r2SCAN gives a Bi-on-Sn substitution (Bi_Sn) in Nb₄SnC₂P (space group P-6m2) (1/4 substitution) an average DOS within approximately ±0.4 eV of the Fermi level of 0.424 states/eV per atom.

r2SCAN gives Nb₄W₂RuCu (space group R-3m) an average DOS within approximately ±0.4 eV of the Fermi level of 0.547 states/eV per atom.